Calculated properties

| Compound | Space group | Theory | Atomic volume [Å³/atom] |
|---|---|---|---|
| NdSmO$_2$Br$_2$ | Pmma, no. 51 | r²SCANh | 22 |